r²SCAN on HSE06 geometries run on wurtzite zinc oxide, N_O–Cu_Zn center, charge +2, spin 1, about Cs symmetry, nucleus: Zn with 4 O at 1.92 to 2.11 Å, 2.72 Å from the atom with the most spin, mean of 2 alike finished: quadrupole coupling eQVzz/h of ⁶⁷Zn = 31.8 MHz, net spin on the atom (in its Voronoi cell) = 0.011 electrons